compound & symmetry & case & theory & remark & result & measured \\
\hline
K6NBr3 & #225 & with the lattice vectors of K6NI3 & r²SCANh & - & calculated band gap Eg 0.51 eV & - \\
CoCuAl & #107 & - & MS2 & doubtful & DOS within ~0.2 eV of EF 0.419 states/eV per atom & - \\
CsCl-type titanium aluminide & - & - & DFT-PBE & - & mass density 3.844 g/cc; mean distance to the closest neighbouring atom 2.759 Å; lattice parameter a 3.186 Å; smallest separation between any aluminum atom and another atom 2.759 Å & TiAl (P4/mmm): density = 3.91 g/cm³ \\
Ti4NiP & #124 & under biaxial strain of +1.5% in the (100) plane, other dimensions fixed & PET-OMat-S (machine-learned potential) & - & total energy per atom referenced to zero strain 6.063 meV atom⁻¹; mean in-plane stress σ∥ (positive = tensile) 4.285 GPa & - \\
Pb8SSe7 & #38 & - & rev-vdW-DF2 & - & lattice parameter a 12.32 Å; lattice parameter b 8.679 Å; lattice constant c 8.683 Å; mass density 8.018 g/cc; mean distance to the closest neighbouring atom 3.038 Å; smallest first-neighbour distance of sulfur 2.973 Å & - \\
PbZnO2 & P4/nmm & +1% biaxial strain in the (001) plane & PBE+D3(BJ) & - & electron effective mass m* 0.22 m₀ & - \\
ScSn2 & Fd-3m & - & RPBE & doubtful: it includes the strain energy of another functional's geometry & enthalpy of formation 0.05 eV atom⁻¹ & - \\
stibnite (antimony trisulfide) & - & with the lattice vectors of Sb2Se3 & PBE+D3(BJ) & doubtful & average ε∞ 11.74; n∞ (orientational average) 3.427 & unstrained Sb2S3 (orthorhombic, Pnma): electronic permittivity = 7.2 (in the basal plane); unstrained Sb2S3 (stibnite, Pnma): refractive index = 4.49 (single crystal, at 589 nm, smaller of two measured principal indices) \\